When monoclinic Mn2Sr2BaSi4O14 [C2] is calculated with DFT (r2SCAN), the density is 4.29 g/cm³, the energy above competing phases is -4 meV/atom and the cohesive energy is 6.06 eV/atom.
We ran time-dependent r²SCAN on Nb3B4 [Immm] and found that its main peak of electron energy loss by TDDFT is 23.5 eV.
We ran AMSET without the carriers' screening of phonons (r²SCAN's bands fitted to HSE06's, with spin-orbit coupling) on rhombohedral AlCdAsSe [R3m] and found that its Seebeck coefficient with 10¹⁹ electrons per cm³ at 900 K by AMSET is -196 μV/K, its rate at which polar phonons scatter electrons in the pure crystal at 900 K is 79.0 per ps and its share of polar phonons in the pure crystal's scattering of electrons at 900 K is 94 %.
We ran DFT (r2SCAN) on monoclinic SnNiCa [P2_1/c] and found that its density is 5.37 g/cm³, its energy above competing phases is 18 meV/atom, its cohesive energy is 3.82 eV/atom and its states at Fermi level is 0.32 per eV per atom.
We ran r²SCAN with the gap of HSE06, with independent particles on β-lithium orthophosphate [Pmn2_1] and found that its highest principal refractive index at 1550 nm is 1.56.
We ran Boltzmann equation in r²SCAN on CuInSnS4 [Imma] and found that its share of the lattice thermal conductivity that is tunnelling between modes at 300 K by the Boltzmann equation in r2SCAN is 5.62 %, its ratio of the best direction's lattice thermal conductivity to the worst's at 300 K by the Boltzmann equation in r2SCAN is 1.31, its lattice thermal conductivity in its worst direction at 300 K by the Boltzmann equation in r2SCAN is 3.25 W/(m K), its mean width of the phonons, as a share of their frequency, at 300 K by the Boltzmann equation in r2SCAN is 2.68 % and its mean lattice thermal conductivity in r2SCAN at 300 K is 3.84 W/(m K).
When Pm6ZnSe4 [Cmcm] is calculated with r²SCAN+rVV10, the density is 6.94 g/cm³, the energy above competing phases is 37 meV/atom and the states at Fermi level is 0.56 per eV per atom.
When ScHf5N6 [C2/m] is calculated with isotropic Eliashberg theory in r²SCAN, the superconducting temperature by isotropic Eliashberg theory is 7.1 K.
When LaRhGa4Ge2 [P4/mmm] is calculated with isotropic Eliashberg theory in PBEsol, the superconducting temperature by isotropic Eliashberg theory is 1.4 K.
We ran r²SCAN+rVV10 on tetragonal In2CuLiTe4 [I-4] and found that its density is 5.42 g/cm³, its energy above competing phases is 6 meV/atom and its cohesive energy is 3.17 eV/atom.
We ran DFT (r2SCAN) on rhombohedral OsMg3O6 [R-3] and found that its largest atomic moment is 1.06 μB, its magnetisation is 0.22 T, its size of the spin polarisation at Fermi level is 100 % and its lead of parallel spins over the best other order is 27 meV per magnetic atom.
When tetragonal Sn2HfO4 [P4_2/mbc] is calculated with r²SCAN+rVV10, the net magnetic moment is 0.0 μB/atom.
When GaAlSb2 [P-4m2] is calculated with hybrid DFT (HSE06), the lattice thermal conductivity in its best direction at 300 K by the Boltzmann equation in HSE06 is 47.09 W/(m K).
When triclinic Na2Se2O7 [P-1] is calculated with DFT (r2SCAN), the density is 3.41 g/cm³, the energy above competing phases is -12 meV/atom and the cohesive energy is 3.62 eV/atom.
We ran DFT (r2SCAN) on tetragonal Ag6SrSi2 [P4/mmm] and found that its volume is 19 Å³/atom.
We ran HSEsol on BaGa2SiSe6 [P1] and found that its net magnetic moment is 0.0 μB/atom.
When the (011) monoclinic La3PbO6 surface [C2/c] is calculated with DFT (r2SCAN) (remark: perhaps lowered by a distortion), the surface energy is 0.7 J/m2.
When scheelite-type sodium neodymium double tungstate [I-4] is calculated with DFT (r2SCAN), the density is 6.84 g/cm³ and the energy above competing phases is -31 meV/atom.
When Fe5Si [P-3m1] is calculated with DFT (r2SCAN), the shear modulus is 49 GPa and the Young's modulus is 134 GPa.
We ran DFT (r2SCAN) on rhombohedral GaFe3Er2 [R-3m] and found that its bulk modulus is 94 GPa.
We ran DFT (r2SCAN) on monoclinic SnAl3Ca2 [Cm] and found that its density is 3.26 g/cm³, its energy above competing phases is 62 meV/atom, its cohesive energy is 3.40 eV/atom and its states at Fermi level is 0.48 per eV per atom.
When Li7NbO6 [P1] is calculated with DFT (r2SCAN), the bulk modulus is 99 GPa.
When Sr3Ga3NbSi2O14 (P321) is measured, the density is 4.65 g/cm³ (langasite type, single crystal, 298 K). We ran hybrid DFT (HSE06) on trigonal strontium niobium gallium silicate [P321] and found that its theoretical least direct gap is 5.50 eV, its theoretical band gap with spin-orbit coupling is 5.40 eV, its density is 4.61 g/cm³ and its energy above competing phases is -10 meV/atom.
We ran DFT (r2SCAN) on the (111) cubic Rh3SmC surface [Pm-3m] and found that its surface energy is 1.7 J/m2.